First-principles data

anti-La2O3-type Mg₃N₂
functional: r2SCAN+D3(BJ)-ATM
volume per atom: 11.3 Å³ per atom

BaAuSn (P63/mmc)
functional: PBEsol
transverse wave speed cT in a polycrystalline solid: 1.404 km s⁻¹
Debye temperature ΘD from the average sound velocity: 149.9 K

Ir3GaC (Pm-3m)
functional: MACE-MPA-0 (machine-learned potential)
polycrystalline P-wave velocity: 4.309 km s⁻¹
transverse wave speed cT in a polycrystalline solid: 1.888 km s⁻¹
Debye temperature ΘD from the average sound velocity: 267.1 K

BiFeO₃ (P4mm), +2.4% strain along the [110] axis, no transverse cell relaxation
functional: HSE06
computed electronic band gap: 2.89 eV

Ti₅Sb (Cmmm)
functional: MACE-MPA-0 (machine-learned potential)
remark: doubtful: it relaxed to a cell whose proportions differ from the given one's by over 8%
volume per atom: 17.6 Å³ per atom

In5AlP6 (Pm), +1.5% biaxial strain in the (010) plane
functional: MACE-MPA-0 (machine-learned potential)
volume per atom: 26.1 Å³ per atom

MgSn₂P₂ (R3̄m)
functional: OFR2
density of states N(E) averaged over approximately EF ± 0.2 eV: 0.260 states/eV per atom

C₃H₅NS₂ (P1̄), at 6 GPa
functional: rVV10
computed lowest direct band-gap energy E_dir: 2.227 eV

Au₉Li (Pmmm)
functional: optB88-vdW
remark: doubtful: it includes the strain energy of another functional's geometry
E_f: -0.10 eV atom⁻¹

Ba₂LaCoO₆ (Fm3̄m), -1% equibiaxial strain in (001)
functional: PBEsol
volume per atom: 14.2 Å³ per atom

In₃GaP₂As₂ (Cmm2)
functional: PET-MAD-S 1.6+D3(BJ) (machine-learned potential)
ΔE vs. Amm2 order: -8.096 meV atom⁻¹

RuAgCo₂Al₄ (I4/mmm)
functional: BEEF-vdW
E_f: -0.45 eV atom⁻¹

SrPdPt₂O₆ (Cmmm)
functional: M06-SX
computed lowest direct band-gap energy E_dir: 2.341 eV

mawsonite Cu₆Fe₂SnS₈, +3% equibiaxial strain in (001)
functional: r2SCAN
remark: not the ground state
a: 7.820 Å
cell length c: 5.116 Å
mass density: 4.608 g/cm³
⟨dNN⟩: 2.316 Å
shortest Fe–neighbor distance in the first coordination shell: 2.319 Å
maximum distance from Fe to its first-shell neighbors: 2.328 Å
expt.: unstrained Cu6Fe2SnS8 (mawsonite, P-4m2): density 4.66 g/cm³; unstrained Cu6Fe2SnS8 (mawsonite, tetragonal, P-4m2): a = 10.745 Å (larger tetragonal cell, c = 1071.1 pm)

LiReO₄ (I4₁cd)
functional: PBE0
C33: 41.69 GPa
C44: 16.04 GPa
ν (Hill average): 0.299
polycrystalline P-wave velocity: 3.001 km s⁻¹
transverse wave speed cT in a polycrystalline solid: 1.607 km s⁻¹
Debye temperature ΘD from the average sound velocity: 215.9 K

Ga₂O₃ (P6₃/mmc)
functional: BEEF-vdW
incompressibility: 178 GPa
expt.: Ga2O3 (β, C2/m): bulk modulus 185 GPa (298 K, Voigt average of measured single-crystal stiffnesses)